Computed values

With DFT-r2SCAN, we obtain for inverse perovskite BaLiF₃ a m*_DOS (electrons) of 0.96 m_e, an effective density of states at the conduction band edge at 300 K of 2.4e+19 cm^-3, an energy separation between the two lowest conduction bands of 0.00 eV, an effective hole mass of 3.3 m_e, a density of states effective mass of holes of 14 m_e and an effective density of states at the valence band edge at 300 K of 1.3e+21 cm^-3.